DFT results

Zr2Si (I4/mcm, #140), palladium substitutional on silicon, 1/8 substitution
functional: HSE06 hybrid DFT
substitution energy E_sub: 1.6 eV

Ca3LaZn8 (P3, #143), neutral zinc-site vacancy (site 3 of 4), relative to the pure elements, supercell of 36 atoms
functional: DFT-LDA
remark: doubtful: it includes the strain energy of another functional's geometry
ΔEf: 1.1 eV

Hf3ZrS7Se (P3m1, #156), phosphorus substitutional on sulfur (site 1 of 7), 1/28 substitution
functional: rVV10
remark: doubtful
substitution energy E_sub: 2.7 eV

B20 CoSi (P213), Cu substituting for Si, 1 in 16
functional: DFT (PBEsol)
remark: doubtful
substitution energy E_sub: 2.0 eV

Co2Ag3Cu(11-20) surface (P3m1, #156), film 4.0 angstroms in thickness
functional: HSE06 hybrid DFT
density of states N(E) averaged over approximately EF ± 0.2 eV: 0.201 states/eV per atom
spin polarization P close to the Fermi level: -8.10 %
maximum local spin moment: 2.251 Bohr magnetons

Mg4RhPd2Au(11-20) surface (R-3m, #166), film 8.9 angstroms in thickness
functional: HSE06 hybrid DFT
density of states N(E) averaged over approximately EF ± 0.2 eV: 0.333 states/eV per atom

α-BiFeO3, arsenic substitutional on iron, 1/8 substitution
functional: HSE06 hybrid DFT
substitution energy E_sub: 3.0 eV

beta-RbCrCl3(100) surface, film 6.0 angstroms in thickness
functional: r2SCAN meta-GGA
remark: not the ground state
ionization potential: 3.8 eV